DFT results

amorphous ternary oxide containing gallium and zinc in a mole ratio of 5 to 1, O atom (bonded to 3 Ga; 2.46 Å from the defect) at an O vacancy (charge 0; the missing O was bonded to 3 Ga; nearest metals Ga at 1.5 Å, Ga at 1.7 Å, Ga at 2.9 Å, Ga at 3.0 Å and Zn at 3.5 Å)
functional: LAK on r²SCAN geometries
remark: such values missed their lab check; a learned potential made the glass
quadrupole coupling C_Q of ¹⁷O: 5.41 MHz

amorphous In-Ga oxide (In:Ga = 1:5), O atom (bonded to 1 In and 2 Ga; 2.82 Å from the defect) at an O vacancy with one H 4.1 Å away (charge +1; as H on metal; the missing O was bonded to 3 Ga; the metals nearest to the vacant site are Ga at 2.2 Å, Ga at 2.6 Å, Ga at 2.9 Å, Ga at 3.1 Å and Ga at 3.1 Å)
functional: r2SCAN
remark: such values missed their lab check; a learned potential made the glass
quadrupole coupling C_Q of ¹⁷O: 5.36 MHz
field-gradient asymmetry η: 0.68

amorphous Ga-Zn oxide (Ga:Zn = 1:5), O atom (bonded to 1 Ga and 3 Zn at 1.91 to 2.14 Å), defect-free, quenched sample 7
functional: LAK on r²SCAN geometries
remark: such values missed their lab check; a learned potential made the glass
quadrupole coupling C_Q of ¹⁷O: -2.43 MHz

amorphous InGaZnO_x (In/Ga/Zn molar ratio 1/4/1), O atom (bonded to 2 Ga and 1 Zn; 2.69 Å from the defect) at an O vacancy (charge 0; the missing O was bonded to 3 Ga; nearest metals Ga at 1.5 Å, Ga at 1.6 Å, Ga at 2.6 Å, Ga at 3.5 Å and Zn at 3.5 Å)
functional: LAK on r²SCAN geometries
remark: such values missed their lab check; a learned potential made the glass; the sign means little, as η is near 1
quadrupole coupling C_Q of ¹⁷O: 4.04 MHz

amorphous ternary oxide containing gallium and zinc in a mole ratio of 1 to 1, O atom (bonded to 2 Ga and 2 Zn; to 2 Ga and 1 Zn without the defect; 2.99 Å from the defect) at an O vacancy holding one H (charge +1; as H on metal; the missing O was bonded to 2 Ga and 1 Zn; nearest metals Ga at 1.8 Å, Ga at 2.7 Å, Zn at 3.0 Å, Zn at 3.5 Å and Ga at 3.6 Å)
functional: LAK on r²SCAN geometries
remark: such values missed their lab check; a learned potential made the glass
quadrupole coupling C_Q of ¹⁷O: 2.32 MHz

amorphous InGaZnO_x (In/Ga/Zn molar ratio 3/2/1), O atom (bonded to 3 In and 1 Ga; 2.81 Å from the defect) at an O vacancy (charge +2; the missing O was bonded to 2 In and 1 Ga; nearest metals Ga at 2.1 Å, In at 2.4 Å, In at 2.4 Å, In at 3.5 Å and Ga at 3.7 Å)
functional: r2SCAN
remark: such values missed their lab check; a learned potential made the glass; the sign means little, as η is near 1
quadrupole coupling C_Q of ¹⁷O: 2.41 MHz
field-gradient asymmetry η: 0.99

amorphous ternary oxide containing indium and gallium in a mole ratio of 1 to 2, O atom (bonded to 3 In and 1 Ga; 2.78 Å from the defect) at an O vacancy holding one H (charge -1; as H on metal; the missing O was bonded to 1 In and 2 Ga; nearest metals Ga at 1.5 Å, In at 1.6 Å, Ga at 2.3 Å, Ga at 3.3 Å and In at 3.4 Å)
functional: HSE06 on r²SCAN geometries
remark: such values missed their lab check; a learned potential made the glass; metals trap two of the electrons, and in HSE06 such forms are almost never as stable as charge +1
quadrupole coupling C_Q of ¹⁷O: 1.73 MHz

amorphous ternary oxide containing indium and zinc in a mole ratio of 2 to 1, O atom (bonded to 2 In and 1 Zn at 2.06 to 2.11 Å), pristine, quenched model 7
functional: LAK on r²SCAN geometries
remark: such values missed their lab check; a learned potential made the glass
quadrupole coupling C_Q of ¹⁷O: -1.61 MHz

amorphous ternary oxide containing gallium and zinc in a mole ratio of 1 to 2, O atom (bonded to 1 Ga and 2 Zn at 1.80 to 1.95 Å), pristine, quenched model 6
functional: r²SCAN with semicore states
remark: such values missed their lab check; a learned potential made the glass
quadrupole coupling C_Q of ¹⁷O: 4.07 MHz

amorphous ternary oxide containing indium and gallium in a mole ratio of 2 to 1, O atom (bonded to 2 In and 2 Ga; 3.62 Å from the defect) at interstitial H (charge -1; as a hydroxyl; nearest metals In at 2.4 Å, Ga at 2.4 Å, In at 2.6 Å, In at 2.6 Å and In at 3.1 Å)
functional: r2SCAN
remark: such values missed their lab check; a learned potential made the glass; metals trap two of the electrons, and in HSE06 such forms are almost never as stable as charge +1; includes a lasting rearrangement of the glass
quadrupole coupling C_Q of ¹⁷O: 3.22 MHz
field-gradient asymmetry η: 0.83

amorphous InGaZnO_x (In/Ga/Zn molar ratio 2/1/2), O atom (bonded to 1 In, 1 Ga and 1 Zn; 2.68 Å from the defect) at interstitial H (charge +1; as a hydroxyl; nearest metals Zn at 2.5 Å, Ga at 2.5 Å, Zn at 2.5 Å, In at 2.7 Å and In at 2.7 Å)
functional: HSE06 on r²SCAN geometries
remark: such values missed their lab check; a learned potential made the glass; includes a lasting rearrangement of the glass
quadrupole coupling C_Q of ¹⁷O: 4.38 MHz

amorphous ternary oxide containing indium and zinc in a mole ratio of 1 to 2, O atom (bonded to 1 In and 3 Zn; 2.85 Å from the defect) at an O vacancy holding two H (charge 0; as two H on metals; the missing O was bonded to 1 In and 3 Zn; nearest metals Zn at 1.8 Å, In at 1.8 Å, Zn at 2.2 Å, Zn at 2.7 Å and In at 3.2 Å)
functional: r2SCAN
remark: such values missed their lab check; a learned potential made the glass
quadrupole coupling C_Q of ¹⁷O: 2.47 MHz
field-gradient asymmetry η: 0.74

amorphous ternary oxide containing gallium and zinc in a mole ratio of 2 to 1, O atom (bonded to 2 Ga and 1 Zn; 2.75 Å from the defect) at an O vacancy holding two H (charge 0; as two H on metals; the missing O was bonded to 2 Ga and 1 Zn; nearest metals Ga at 1.7 Å, Ga at 1.9 Å, Zn at 2.0 Å, Zn at 3.0 Å and Ga at 3.1 Å)
functional: HSE06 on r²SCAN geometries
remark: such values missed their lab check; a learned potential made the glass
quadrupole coupling C_Q of ¹⁷O: 5.44 MHz

amorphous ternary oxide containing indium and gallium in a mole ratio of 1 to 1, O atom (bonded to 1 In and 2 Ga; 3.65 Å from the defect) at an O vacancy with one H 2.1 Å away (charge -1; as H on metal; the missing O was bonded to 1 In and 2 Ga; the metals nearest to the vacant site are Ga at 1.4 Å, In at 1.7 Å, Ga at 2.5 Å, Ga at 3.4 Å and Ga at 3.4 Å)
functional: LAK on r²SCAN geometries
remark: such values missed their lab check; a learned potential made the glass; the structure isn't a minimum in HSE06; metals trap two of the electrons, and in HSE06 such forms are almost never as stable as charge +1
quadrupole coupling C_Q of ¹⁷O: 5.88 MHz

amorphous InGaZnO_x (In/Ga/Zn molar ratio 2/3/1), O atom (bonded to 2 In and 2 Ga; to 1 In and 2 Ga without the defect; 3.95 Å from the defect) at an O vacancy (charge 0; the missing O was bonded to 2 In, 1 Ga and 1 Zn; nearest metals Zn at 1.4 Å, In at 1.8 Å, In at 2.3 Å, Ga at 2.7 Å and Ga at 3.8 Å)
functional: LAK on r²SCAN geometries
remark: such values missed their lab check; a learned potential made the glass
quadrupole coupling C_Q of ¹⁷O: 3.14 MHz

amorphous InGaZnO_x (In/Ga/Zn molar ratio 1/3/6), O atom (bonded to 1 In, 1 Ga and 1 Zn; 2.59 Å from the defect) at an O vacancy (charge 0; the missing O was bonded to 1 Ga and 3 Zn; nearest metals Zn at 1.5 Å, Ga at 1.6 Å, Zn at 2.0 Å, Zn at 2.7 Å and Zn at 3.5 Å)
functional: r2SCAN
remark: such values missed their lab check; a learned potential made the glass
quadrupole coupling C_Q of ¹⁷O: 5.28 MHz
field-gradient asymmetry η: 0.56